With rev-vdW-DF2, we obtain for MoCl4* → MoCl3* + Cl* on Mo(110) already carrying 7.1 × 10¹⁴ CH3/cm² (1.12 nm² cell) a Mo-Cl distance in the transition state (breaking bond) of 2.92 Å, a magnitude of the transition state's imaginary frequency (rigid slab) of 36 cm-1, a net Bader charge on the adsorbate in the transition state of -1.33 e and a zero-point correction to the forward barrier of -0.02 eV.
With rev-vdW-DF2, we obtain for the dissociation of MoOCl2* into MoOCl* and Cl* on Si-terminated hexagonal MoSi2(10-11) a Mo-Cl distance in the transition state (breaking bond) of 3.15 Å, a magnitude of the transition state's imaginary frequency (rigid slab) of 61 cm-1, a net Bader charge on the adsorbate in the transition state of -1.49 e and a zero-point correction to the forward barrier of -0.01 eV.